DFT results

Task: estimate the r2SCAN+rVV10 result for calcium magnesium oxide in P4/nmm.
Answer: formation energy -2.9 eV per atom

Task: estimate the MS-B86bl result for InZr3N in Pm-3m.
Answer: V/N 18 Å³/atom

Q: What does rVV10 give for Zr3S4Te2 in P3m1?
A: The density of states N(E) averaged over approximately EF ± 0.2 eV is 0.285 states/eV per atom, the arithmetic mean of the Voigt and Reuss shear moduli is 19.71 GPa, the Hill-averaged Young's modulus is 49.43 GPa, the elastic constant C11 is 95.62 GPa, the elastic constant C12 is 22.01 GPa and the elastic constant C13 is 12.65 GPa.

Q: What does DFT-LDA give for Ta2ZrC in P6_3/mmc (remark: doubtful: it includes the strain energy of another functional's geometry)?
A: The formation energy is -0.3 eV per atom.

Task: estimate the GGA-PBEsol result for AlBP2 in R3m.
Answer: lowest q = 0 optical phonon frequency ν_opt (minus sign if imaginary) 128.6 cm-1, lattice thermal conductivity at 300 K, averaged over x, y and z 61.59 W/m·K, phonon thermal conductivity perpendicular to the c-axis at 300 K 61.99 W/m·K, phonon thermal conductivity along the c-axis at 300 K 60.78 W/m·K and κl,avg (300 K, no isotope scattering) 62.47 W/m·K

Task: estimate the HSE06 hybrid DFT result for Bi2Au3KRb2 in R-3m (at 3 GPa).
Answer: calculated electronic band gap 1.2 eV

Task: estimate the HSE06 hybrid DFT result for RbO3Cl in P21/m (on the lattice of KO3Cl).
Answer: calculated electronic band gap 7.5 eV

Q: What does evGW0@r2SCAN give for LiScBaSSe2 in Cmcm?
A: The calculated electronic band gap is 2.8 eV.

Task: estimate the HSE03 result for As4Se3SBr4 in Cm (remark: doubtful: it includes the strain energy of another functional's geometry).
Answer: enthalpy of mixing ΔH_mix from the P21/m end members AsSeBr and AsSBr -1.559 meV/atom

Q: What does r2SCAN+D3(BJ)+SOC give for Sb3AlSe2S2Te2 in Cm (remark: doubtful)?
A: The me* is 0.36 m_e.

Q: What does MACE-MPA-0 (machine-learned potential) give for Nb4Ti2Mo3 in P-3m1?
A: The bulk modulus is 175 GPa.

Task: estimate the HSE06 hybrid DFT result for Zn3Pd2Sc in P4mm.
Answer: calculated electronic band gap 0.0 eV

Task: estimate the GGA-PBEsol result for ScY3O in Pm-3m.
Answer: V/N 22 Å³/atom

Q: What does MS-PBEl give for Mo5Nb in P4/mmm?
A: The calculated electronic band gap is 0.0 eV.

Task: estimate the GGA-PBEsol result for Al5Ag3 in P4mm.
Answer: density of states N(E) averaged over approximately EF ± 0.2 eV 0.283 states/eV per atom

Q: What does GGA-PBEsol give for CdMg5S2Se2Te2 in P1?
A: The polycrystalline shear wave velocity is 2.021 km/s and the θD^el is 224.9 K.